First-principles data

When the recoil ejection of CuF from the surface of initially bare Cu(111), then modified (added F: 9.1 per nm²) (kick along the outward normal to the group CuF as a whole with ligands that it shared with its neighbours, which has 9 Cu-Cu, 1 Cu-F and 2 F-Cu bonds to the surface and whose Cu lies 1.33 Å below the highest atom, 0.66 nm² cell at 0 K, one trajectory after a recoil of 6.213 eV) is calculated with r2SCAN molecular dynamics (remark: may be off, as the trajectory didn't conserve energy well), the force pulling the CuF back (at 138.24 fs) is 0.84 eV/Å and the force pulling the CuF back (at 172.67 fs) is 0.43 eV/Å.